Relaxed structures from a DFT study of the gas-phase protolysis Rh(C2H4)2Cp + PH3 → Rh(C2H4)2(PH2) + CpH

They can include metastable forms and fragments. Learned potentials proposed many of the starting structures.

A free molecule (4 C, 10 H, 1 P and 1 Rh atoms, singlet), relaxed in ωB97X-D3(BJ):
16
pbc="F F F"
Rh 0.251 0.537 -0.44
C -0.652 -1.204 -1.214
H -1.672 -0.939 -1.519
H -0.595 -2.033 -0.501
C 0.443 -0.877 -2.031
H 1.366 -1.464 -1.975
H 0.278 -0.369 -2.99
C -1.107 0.925 1.126
H -1.06 0.147 1.895
H -2.099 1.059 0.676
C -0.165 1.967 1.093
H -0.427 2.928 0.632
H 0.622 2.022 1.853
P 1.811 -0.425 0.739
H 1.355 -0.444 2.088
H 1.65 -1.83 0.567

The products' complex (9 C, 16 H, 1 P and 1 Rh atoms, singlet), relaxed in ωB97X-D3(BJ):
27
pbc="F F F"
Rh -0.187 -0.1 0.358
C -1.245 -2.031 0.471
H -0.683 -2.731 1.095
H -1.455 -2.38 -0.544
C -2.042 -1.044 1.048
H -2.874 -0.609 0.482
H -2.117 -0.951 2.134
C -1.096 1.573 1.432
H -1.1 1.35 2.503
H -2.075 1.8 0.998
C 0.068 2.014 0.803
H 0.991 2.164 1.37
H -0.008 2.585 -0.127
C 1.458 1.055 -1.943
H 2.365 1.092 -2.58
C 0.35 0.362 -2.7
H -0.188 0.807 -3.54
C 0.196 -0.902 -2.249
H -0.485 -1.648 -2.666
C 1.059 -1.125 -1.065
H 1.385 -2.106 -0.717
C 1.69 0.107 -0.779
H 2.581 0.187 -0.152
P 1.021 -0.758 2.134
H 1.142 0.449 2.885
H 0.015 -1.256 3.014
H 1.235 2.095 -1.664
